Simulation summary

With r2SCAN+rVV10 with HSE06 band edges, we obtain for an aluminum-on-indium substitution in indium(III) phosphide (InP) (growth conditions chosen to minimise the dopant's formation energy, chemical potentials of -0.76 eV (Al) and 0 eV (In) referenced to the elements) (remark: not checked against measurements) a defect formation energy of the 0 charge state for E_F at the valence band edge of 0.10 eV and a defect formation energy with E_F halfway between the VBM and CBM of 0.10 eV.
Calculations on a tungsten-on-zinc substitution in indium gallium zinc oxide (ZnInGaO4) [R3m] (growth conditions chosen to minimise the dopant's formation energy, chemical potentials of -0.36 eV (W) and -0.21 eV (Zn) referenced to the elements) with r2SCAN with HSE06 band edges (remark: an unsure finite-size correction; not checked against measurements) yield a defect formation energy of the +4 charge state for E_F at the valence band edge of -8.86 eV, a defect formation energy of the +3 charge state for E_F at the valence band edge of -6.76 eV and a defect formation energy with E_F halfway between the VBM and CBM of -2.80 eV.
With HSE, we obtain for interstitial Mn in monoclinic ZrO2 [P21/c] (with the pure elements as reservoirs) (remark: a lower state may be missing; not converged with the cell's size; an unsure finite-size correction; a hybrid suits this metal reservoir poorly; not checked against measurements) a defect formation energy of the +5 charge state for E_F at the valence band edge of -8.00 eV.
Calculations on tantalum in an interstitial position in 1T-hafnium disulphide (at Δμ(Ta) = 0 eV vs. the element) with r2SCAN+rVV10 with HSE06 band edges (remark: a lower state may be missing; not converged with the cell's size; an unsure finite-size correction; not checked against measurements) yield a defect formation energy of the +5 charge state for E_F at the valence band edge of -4.38 eV.
With r2SCAN+rVV10 with HSE06 band edges, we obtain for nitrogen in an interstitial position in 2H-tungsten diselenide [P63/mmc] (at the chemical-potential limit giving the lowest formation energy, Δμ(N) = -1.03 eV (elemental reference)) (remark: not converged with the cell's size; a lower state may be missing; not checked against measurements) a defect formation energy of the +1 charge state for E_F at the valence band edge of 3.32 eV.
With r2SCAN with HSE06 band edges, we obtain for chromium in an interstitial position in GeSi3 [P-4m2] (ordered alloy, at the chemical-potential limit that minimizes the defect formation energy, μ_Cr = -0.79 eV referenced to the element) (remark: a lower state may be missing; not checked against measurements) a defect formation energy of the +2 charge state for E_F at the valence band edge of 2.19 eV, a defect formation energy of the +1 charge state for E_F at the valence band edge of 2.00 eV, a defect formation energy of the 0 charge state for E_F at the valence band edge of 2.90 eV and a defect formation energy with E_F halfway between the VBM and CBM of 2.46 eV.
Calculations on Si on Al's site in zinc-blende AlP [F-43m] (in the growth that favours it most, with chemical potentials relative to the elements of -0.25 eV for Si and -1.38 eV for Al) with r2SCAN with HSE06 band edges (remark: not checked against measurements) yield a defect formation energy of the +1 charge state for E_F at the valence band edge of -1.25 eV and a defect formation energy with E_F halfway between the VBM and CBM of -0.11 eV.
Calculations on iron in an interstitial position in h-boron nitride (at the chemical-potential limit giving the lowest formation energy, Δμ(Fe) = 0 eV (elemental reference)) with r2SCAN+rVV10 with HSE06 band edges (remark: a lower state may be missing; an unsure finite-size correction; not checked against measurements) yield a defect formation energy of the +2 charge state for E_F at the valence band edge of 0.10 eV.